Q: What does r2SCAN0 give for Cs8Na4La4H8OF14 (space group Pmm2)?
A: The formation energy is -2.41 eV/atom.

Task: estimate the LDA result for Ni3SnGe2 (space group P6/mmm).
Answer: formation energy -0.31 eV/atom

Task: estimate the HSE06 result for Zn5Al18O32 (space group R3m).
Answer: formation energy -2.89 eV/atom

Q: What does r2SCAN+rVV10 give for γ-InSe?
A: The formation energy is -0.65 eV/atom.
Experiment gives InSe (R3m) a formation enthalpy of -118 kJ/mol (rhombohedral, 298 K).

Q: What does r2SCAN give for Al4Si4C7 (space group R-3m)?
A: The formation energy is -0.19 eV/atom.

Task: estimate the r2SCAN result for Ti2GeSi3 (space group Pmmn).
Answer: formation energy -0.50 eV/atom

Task: estimate the HSE06+D3 result for ScAlTeS2 (space group P-3m1).
Answer: formation energy -1.40 eV/atom

Task: estimate the r2SCAN result for LuHf2Pt3Sn2Bi (space group C2221).
Answer: formation energy -1.07 eV/atom